Simulation summary

- digallium pentatelluride in No. 87: r2SCAN meta-GGA V/N 33 Å³/atom